Compound & Space group & Case & Theory & Remark & Electron effective mass [m_e] \\
\hline
HfGeO$_{4}$ & P4/nbm & - & TASK & doubtful & 1.10 \\
SrYAgSSe$_{2}$ & Cmcm & - & MS1 & - & 0.64 \\
Al$_{4}$In$_{2}$PSb$_{5}$ & Aem2 & - & PBEsol & - & 0.08 \\
TiP$_{2}$S$_{6}$ & R3 & ultrathin sheet, layer count 1 & HSE06+D3 & - & 3.19 \\
Ca$_{4}$Tl$_{4}$S$_{4}$BrCl$_{3}$ & R3m & - & vdW-DF-C09 & - & 1.44 \\
MgAg$_{2}$SiTe$_{3}$S & Cm & - & HSE06 & - & 0.18 \\
ScAl2B3N6 & P31m & - & vdW-DF3-opt2 & - & 0.86 \\
BeCdHgS$_{3}$ & P3m1 & - & vdW-DF3-opt1 & - & 0.12 \\